DFT results

formula  symmetry  system  theory  remark  result
CuZn2InSe4  I-42m  Pm on In's site, in the growth that favours it most  r2SCAN with HSE06 band edges  -  energy of formation for net charge 0 with the electron chemical potential at the VBM 1.25 eV
Ag2Ga2Te3Se  C2  Fe on Ga's site, in the growth that favours it most  r2SCAN+rVV10 with HSE06 band edges  -  energy of formation for net charge 0 with the electron chemical potential at the VBM 0.34 eV; energy of formation for net charge -1 with the electron chemical potential at the VBM 1.05 eV; energy of formation for net charge -2 with the electron chemical potential at the VBM 2.89 eV
Cu2HgSiSe3S  Cm  N on Se's site, site 4b at 0.13 0.22 0.75, in the growth that favours it most  r2SCAN with HSE06 band edges  -  energy of formation for net charge 0 with the electron chemical potential at the VBM 3.48 eV; energy of formation for net charge -1 with the electron chemical potential at the VBM 3.53 eV
TiO2(B)  No. 12  Ta_Ti defect, Wyckoff position 4i (0.1, 0, 0.21), at the chemical potential limit that most favours the defect  r2SCAN with HSE06 band edges  further charges may be stable  energy of formation for net charge +1 with the electron chemical potential at the VBM -3.52 eV
Cu2SiTe3  No. 9  Va_Cu defect, lattice site 4a (0.01 0.25 0.5), growth environment most favourable for its incorporation  r2SCAN+rVV10 with HSE06 band edges  -  energy of formation for net charge 0 with the electron chemical potential at the VBM 0.25 eV; energy of formation for net charge -1 with the electron chemical potential at the VBM 0.28 eV
cotunnite-type CaH2  -  Sc_Ca defect, in the growth limit that most favours this defect  r2SCAN with HSE06 band edges  further charges may be stable  energy of formation for net charge +1 with the electron chemical potential at the VBM -2.21 eV
Ag2CaSiS4  No. 23  Va_S defect, in the growth limit that most favours this defect  r2SCAN with HSE06 band edges  further charges may be stable; The perfect crystal gains by a distortion that a defect or a carrier set off in another calculation, so it is probably unstable at 0 K, and these numbers are for the undistorted form  energy of formation for net charge +1 with the electron chemical potential at the VBM 2.42 eV; energy of formation for net charge 0 with the electron chemical potential at the VBM 1.46 eV
wurtzite-derived BeSiN2  -  C_N defect, lattice site 4a (0.08 0.62 0.37), growth environment most favourable for its incorporation  r2SCAN with HSE06 band edges  -  energy of formation for net charge +1 with the electron chemical potential at the VBM 1.71 eV; energy of formation for net charge 0 with the electron chemical potential at the VBM 2.53 eV; energy of formation for net charge -1 with the electron chemical potential at the VBM 4.77 eV
Cu4Bi4S9  No. 62  Va_Bi defect, 4c site at fractional coordinates (0.41, 0.25, 0.9), growth optimized for forming this defect  r2SCAN with HSE06 band edges  further charges may be stable  energy of formation for net charge -3 with the electron chemical potential at the VBM 3.14 eV
AlRhFeTi  No. 216  H_i defect, in the growth limit that most favours this defect  r2SCAN with HSE06 band edges  -  energy of formation for net charge +1 with the electron chemical potential at the VBM 0.92 eV; energy of formation for net charge 0 with the electron chemical potential at the VBM 2.21 eV
MoHoB4  No. 55  H_i defect, in the growth limit that most favours this defect  r2SCAN with HSE06 band edges  -  energy of formation for net charge +1 with the electron chemical potential at the VBM 1.30 eV; energy of formation for net charge 0 with the electron chemical potential at the VBM 1.80 eV
La2MgNiO6  R-3  La vacancy, in the growth that favours it most  r2SCAN with HSE06 band edges  further charges may be stable  energy of formation for net charge -2 with the electron chemical potential at the VBM 7.94 eV; energy of formation for net charge -3 with the electron chemical potential at the VBM 8.97 eV
MgCaSi  No. 62  Va_Si defect, in the growth limit that most favours this defect  r2SCAN with HSE06 band edges  further charges may be stable  energy of formation for net charge +2 with the electron chemical potential at the VBM 1.11 eV; energy of formation for net charge +1 with the electron chemical potential at the VBM 1.35 eV; energy of formation for net charge 0 with the electron chemical potential at the VBM 1.63 eV
SnCdCu2Se2S2  No. 42  N_S defect, in the growth limit that most favours this defect  r2SCAN with HSE06 band edges  -  energy of formation for net charge 0 with the electron chemical potential at the VBM 3.32 eV; energy of formation for net charge -1 with the electron chemical potential at the VBM 3.37 eV
Rh2HgSe4  No. 227  La_Hg defect, in the growth limit that most favours this defect  r2SCAN with HSE06 band edges  further charges may be stable  energy of formation for net charge +1 with the electron chemical potential at the VBM 1.37 eV; energy of formation for net charge 0 with the electron chemical potential at the VBM 2.31 eV
Bi4Au3La3  No. 220  La_i defect, in the growth limit that most favours this defect  r2SCAN+rVV10 with HSE06 band edges  -  energy of formation for net charge +3 with the electron chemical potential at the VBM 3.27 eV; energy of formation for net charge +2 with the electron chemical potential at the VBM 3.93 eV